Simulation summary

Ga₄B₂As₃Sb₃ in #156 was studied in MACE-MPA-0 (machine-learned potential), where its compression modulus equals 60 GPa. SnGeSi in #164 (+5.4% shear strain between [11-20] and [1-100]) was studied in AM05, where its DOS within ~0.2 eV of E_F equals 0.074 states/eV per atom, its total energy per atom referenced to zero strain equals 8.981 meV atom⁻¹ and its shear stress component equals 2.026 GPa.